Calculated properties

When cubic Ca4 O1 Te3 [Pm-3m] is calculated with PBEsol, the transverse speed of sound in a polycrystal is 2.625 km/s and the elastic Debye temperature is 285.6 K. When tetragonal C1 Cd1 N2 [I-42d] ((100) plane strained biaxially by -1.5%) is calculated with AM05, the calculated band gap is 2.64 eV.